Task: estimate the DFT (PBEsol) result for a sheet of molybdenum disulphide (uniaxial ΔL/L_0 = +1.6% along the in-plane direction orthogonal to a shortest lattice vector) (remark: without LO-TO splitting).
Answer: top zone-centre optical mode 470 cm-1

Task: estimate the PBEsol+D3(BJ) result for InBPSb (R3m) (remark: without LO-TO splitting).
Answer: top zone-centre optical mode 702 cm-1

Q: What does PET-OMat-S (machine-learned potential) give for SnGeO₄ (Cmmm) (+2% (001) biaxial strain, out-of-plane dimension fixed) (remark: without LO-TO splitting)?
A: The top zone-centre optical mode is 689 cm-1.

Q: What does PET-OMat-S (machine-learned potential) give for zinc silicon nitride (P3m1) (+1.5% (0001) biaxial strain, out-of-plane dimension fixed) (remark: without LO-TO splitting)?
A: The top zone-centre optical mode is 962 cm-1.

Task: estimate the DFT (r2SCAN) result for In₂Ba (P4/nmm) (-4.5% axial strain in the [110] direction) (remark: without LO-TO splitting).
Answer: top zone-centre optical mode 137 cm-1

Task: estimate the SevenNet-l3i5 (machine-learned potential) result for zirconium mononitride (P6₃/mmc) (-2% axial strain in the [1-100] direction) (remark: without LO-TO splitting).
Answer: top zone-centre optical mode 742 cm-1

Q: What does SevenNet-0 (machine-learned potential) give for ZnHgSTe (P3m1) (at 1.5 GPa) (remark: without LO-TO splitting)?
A: The top zone-centre optical mode is 259 cm-1.

Task: estimate the MACE-MPA-0 (machine-learned potential) result for SnGeSiO₆ (P2) (remark: without LO-TO splitting).
Answer: top zone-centre optical mode 1029 cm-1